DFT results

| formula | space group | case | functional | remark | result |
|---|---|---|---|---|---|
| monoclinic zirconium oxide | - | Ta_Zr–Si_Zr center, q = -1 | r²SCAN | - | Q_Zr (Bader, single atom at r = 3.8 Å from the defect centre) 2.64 e; Q_Zr (Bader, single atom at r = 4.3 Å from the defect centre) 2.65 e; Q_O (Bader, single atom at r = 4.3 Å from the defect centre) -1.30 e; Q_O (Bader, single atom at r = 4.9 Å from the defect centre) -1.36 e; Q_Zr (Bader, single atom at r = 5.0 Å from the defect centre) 2.65 e; Q_O (Bader, single atom at r = 5.5 Å from the defect centre) -1.36 e |
| metallic rhodium | Fm-3m, #225 | cleavage along a (111) plane doped with Zr at Rh sites, 1 Zr per 4 primitive in-plane unit cells (planar density 4.0 × 10¹⁴ cm⁻²), electrically neutral cell, fracture plane between layers 2.19 Å apart, Zr inside the crystal before fracture | r²SCAN | r2SCAN probably overstates the clean faces' magnetism | Bader charge on Zr 1.72 e; minimum Zr-Rh distance 2.687 Å; expansion perpendicular to the sheet 0.16 Å |
| monoclinic hafnium dioxide | - | F_i–Zr_Hf center, charge -1, atom: Zr with 7 O at 2.07 to 2.36 Å and 1 F at 2.43 Å, part of the defect | r²SCAN | - | net Bader charge on Zr in the ground state 2.67 e |
| interstitial Zr in amorphous Mo2C | - | initial guess: largest voids, structure relaxed, mean across sites | r²SCAN | a learned potential made the glass | electrons lost by Zr at the lowest-barrier hop's transition state (Bader analysis) 1.45 e; Zr Bader volume in the transition state for the lowest-barrier migration hop 12.5 Å³; magnetic moment of Zr at the saddle point of the jump with the lowest migration barrier 0 μB; shortest interatomic distance to Zr at the saddle point of the minimum-barrier jump 2.19 Å |
| α-cristobalite SiO2(101) with 4.9 single silanols per nm² | - | Zr atom (in Cl2Zr; bonded to 2 Cl, and to 2 O of the surface) of the adsorbed product of the step O-H* + O-ZrCl3* → (O)2ZrCl2* + HCl (earlier: ZrCl4 binds at O-H and loses Cl as HCl), coverage 0.61 per nm² | r2SCAN on r2SCAN+rVV10 geometries | the product may have lower forms | net Bader charge of the zirconium atom in the ground state 2.51 e; final-state partial charge on Zr from Bader analysis, including the charge of the core hole 2.51 e; core-hole-induced increase in the adsorbate's Bader electron count (overestimates CT) 0.49 |
| Ta | Im-3m | Zr on Ta's site at the top of the slip by 1/2[1-11] on (110) | r²SCAN | - | Bader charge on Zr at the site closest to the fault plane 0.92 e; dNN(Zr), site closest to fault plane 2.897 Å; net atomic charge of Zr from Bader analysis, far from the fault 0.96 e; Zr nearest-neighbour distance far from the fault plane 2.92 Å; relaxation volume far from the fault 4.0 Å³ |
| hafnium zirconate | Pc, #7 | Y_Hf–N_O center, polar orthorhombic phase, alternating Hf/Zr (001) layers, charge state 0, O site coordinated by 2 Zr (2.04–2.16 Å) and 1 Hf (2.13 Å) | r²SCAN | - | Q_Zr (Bader, single atom at r = 2.8 Å from the defect centre) 2.62 e; Q_Hf (Bader, single atom at r = 3.1 Å from the defect centre) 2.64 e; Q_O (Bader, single atom at r = 3.1 Å from the defect centre) -1.36 e; Q_O (Bader, single atom at r = 3.3 Å from the defect centre) -1.32 e; Q_O (Bader, single atom at r = 3.5 Å from the defect centre) -1.34 e; Q_O (Bader, single atom at r = 3.8 Å from the defect centre) -1.32 e |
| hydroxyl-covered hexagonal La2O3(0001) bearing 10.0 OH groups per square nanometer | - | Zr atom (in Cl3Zr; bonded to 3 Cl, and to 3 O of the surface) of the adsorbed product of the step O-H* + ZrCl4 → O-ZrCl3* + HCl, θ = 0.83 nm⁻² | r2SCAN on r2SCAN+rVV10 geometries | one of several forms of this termination; the surface is metastable, as it has a lower form; the product may have lower forms; a little less sure, as it converged slowly | final-state partial charge on Zr from Bader analysis, including the charge of the core hole 2.52 e; core-hole-induced increase in the adsorbate's Bader electron count (overestimates CT) 0.55 |